1. cubic barium oxide (100) on orthorhombic antimony trisulfide (100): r²SCAN+rVV10 with HSE06 band edges valence offset (film less substrate) 1.01 eV, conduction offset (film less substrate) 2.45 eV